DFT results

Calculations on PtAu3 intermetallic (space group Pm-3m) (in the PtPd3 lattice) with hybrid DFT (HSE06) yield a density of states within about 0.2 eV of the Fermi level of 0.284 states/eV per atom and a mean Fermi velocity of 10.73 10⁵ m/s.
With LAK, we obtain for the potassium cadmium arsenide K4CdAs2 (space group R-3m) (external pressure of 2 GPa) an electron effective mass of 0.27 m_e.
With PET-OMat-S (machine-learned potential), we obtain for Ti3MoGe2 (space group P-3m1) a formation energy of -0.48 eV/atom.
With DFT-LDA, we obtain for the magnesium iridium platinum silicide Mg4IrPtSi2 (space group P-6m2) a density of states within about 0.2 eV of the Fermi level of 0.163 states/eV per atom.
With TM, we obtain for Ga4NP2As (space group Pmm2) a volume of 18.2 Å³/atom.
With r2SCAN+SOC, we obtain for Ti4W (space group R-3m) a volume of 16.7 Å³/atom.
With PET-OMat-S (machine-learned potential), we obtain for the barium strontium gallium germanide BaSrGaGe (space group Amm2) a volume of 33.1 Å³/atom.
With DFT (PBEsol), we obtain for the silver indium gallium oxide Ag3In2GaO6 (space group C2/m) a formation energy of -1.14 eV/atom.
Calculations on YRuGa5 (space group P4/mmm) with MACE-MPA-0 (machine-learned potential) yield a volume of 18.9 Å³/atom.
With PET-OMat-S (machine-learned potential), we obtain for MgYCu4 (space group F-43m) a volume of 15.6 Å³/atom.
With HSE06+D3(BJ), we obtain for the calcium bismuth sulfide CaBi2S4 (space group R-3m) a volume of 24.1 Å³/atom.
With DFT (r2SCAN), we obtain for PbSn2ZnTe4 (space group C2/m) (on the lattice of CdSn2ZnTe4) (remark: without LO-TO splitting) a highest zone-center phonon of 131 cm-1.